Q: What does a photodiode's simulation (drift-diffusion, with HSE06's gap and carriers and r2SCAN+rVV10's spectrum) give for lithium borocarbide (LiBC) (P63/mmc) (remark: for evenly absorbed light, since the calculation absorbs none)?
A: The photodiode 3 dB bandwidth is 47.72 GHz and the J_sat is 18716.3 A/cm².